{"formula": "rhombohedral Ca₄FeO₅", "sg": "R3̄m, no. 166", "xc": "r2SCAN+U", "calculated least direct gap [eV]": 2.75}
{"formula": "orthorhombic CsAuO₂", "sg": "Cmcm, no. 63", "xc": "HSE06+D3", "calculated least direct gap [eV]": 3.75, "density [g/cm³]": 6.57, "energy above competing phases [meV/atom]": 14}
{"formula": "cubic Hg₃Te₂Br₂", "sg": "I2₁3, no. 199", "xc": "HSE06", "calculated least direct gap [eV]": 2.75, "observed": "band gap = 2.7 eV (cubic)"}
{"formula": "monoclinic LiGeSiN₃", "sg": "Cc, no. 9", "xc": "PBE", "calculated least direct gap [eV]": 4.00}
{"formula": "tetragonal Cs₂RbCuO₂", "sg": "P4₂/mnm, no. 136", "xc": "HSE06", "calculated least direct gap [eV]": 2.83}
{"formula": "Li2NiH4", "sg": "I4/mmm", "xc": "r2SCAN", "calculated least direct gap [eV]": 1.13}
{"formula": "vacancy-ordered double perovskite cesium tellurium bromide", "xc": "HSE06", "calculated least direct gap [eV]": 2.89}
{"formula": "hexagonal Cs₂KMg₃P₃", "sg": "P6̄2m, no. 189", "xc": "HSE06", "calculated least direct gap [eV]": 1.55}
{"formula": "Ca4In2Te5", "sg": "R-3m", "xc": "HSE06", "calculated least direct gap [eV]": 1.27}
{"formula": "orthorhombic Na₃AlP₂", "sg": "Ibam, no. 72", "xc": "HSE06", "calculated least direct gap [eV]": 2.37}
{"formula": "tetragonal PbBiO₂F", "sg": "P4/nmm, no. 129", "xc": "HSE06", "calculated least direct gap [eV]": 3.35}
{"formula": "orthorhombic K₃Y(BO₃)₂", "sg": "Pnnm, no. 58", "xc": "HSE06", "calculated least direct gap [eV]": 4.87}
{"formula": "orthorhombic calcium silicon nitride", "sg": "P2₁2₁2₁, no. 19", "xc": "HSE06", "calculated least direct gap [eV]": 5.49, "density [g/cm³]": 3.35, "observed": "CaSiN2 (orthorhombic, Pbca): optical gap = 4.16 eV (powder, diffuse reflection spectrum)"}
{"formula": "orthorhombic Y₂MgS₄", "sg": "Cmc2₁, no. 36", "xc": "HSE06", "calculated least direct gap [eV]": 2.69}
{"formula": "hexagonal RbS", "sg": "P6̄2m, no. 189", "xc": "HSE06", "calculated least direct gap [eV]": 2.82}
{"formula": "NaSrBi", "sg": "P-62m", "xc": "HSE06", "calculated least direct gap [eV]": 0.79}
{"formula": "La2SnI2", "sg": "P-3m1", "xc": "HSE06", "calculated least direct gap [eV]": 0.73}
{"formula": "Mn3O(CN2)2", "sg": "P-3m1", "xc": "r2SCAN", "calculated least direct gap [eV]": 2.15}
{"formula": "tetragonal ThI₃Cl", "sg": "P4₁, no. 76", "xc": "HSE06", "calculated least direct gap [eV]": 2.93}
{"formula": "tetragonal ordered Cs₀.₈Rb₀.₂Br", "sg": "P4/mmm, no. 123", "xc": "HSEsol", "calculated least direct gap [eV]": 5.55, "density [g/cm³]": 4.51, "energy above competing phases [meV/atom]": 14}
{"formula": "monoclinic PbHSBr", "sg": "C2/m, no. 12", "xc": "HSE06", "calculated least direct gap [eV]": 3.09}
{"formula": "triclinic Mn₂FeWO₆", "sg": "P1, no. 1", "xc": "r2SCAN+U", "calculated least direct gap [eV]": 1.69}
{"formula": "monoclinic SrCm₂HfO₆", "sg": "P2₁/c, no. 14", "xc": "HSE06", "calculated least direct gap [eV]": 5.22}
{"formula": "monoclinic KTl₅S₃", "sg": "C2/m, no. 12", "xc": "r2SCAN+rVV10", "calculated least direct gap [eV]": 0.96}